Calculations on an ordered monolayer of the alcohol C18H38O (R-OH → RO* + H*, R = octadecyl, H* on a surface anion) on bare (0001) surface of α-Al2O3 (5.11 molecules per nm², 1 per cell) with BEEF-vdW on rev-vdW-DF2 geometries (remark: not checked against measurements) yield a reaction energy per molecule relative to the uncoated surface and gas-phase molecules (negative = favorable) of -2.47 eV.
Calculations on Li at the Al position in AlAs (charge -2, no free-carrier scattering, 1e20 defects/cm³) with HSE06 (partly with r2SCAN force constants) + T-matrix and Boltzmann transport (remark: the same calculation in r2SCAN missed its lab check on dopants that give free carriers; the defect's scattering is probably a little low; the change in the bonds probably reaches beyond the atoms calculated) yield a lattice thermal conductivity reduction at 300 K of 61 % and a defect-induced thermal resistivity at 300 K of 16 m K/kW.
Calculations on Ta in place of one W atom 4.6 Å below the W(100) surface with rev-vdW-DF2 yield a signed vertical distance of Ta above the clean slab's top atoms of -4.64 Å, a Δr(Ta) relative to the lattice site of 0.01 Å, a distance between Ta and the closest W atom of 2.74 Å, a Bader effective charge of Ta of 0.68 e and a maximum atomic displacement d_max in the host of 0.02 Å.
Calculations on gaseous TiEtCl⁺ (cation of: chloro(ethyl)titanium) with ωB97M-V//ωB97X-D3(BJ) yield a spin multiplicity of the ground state of 2.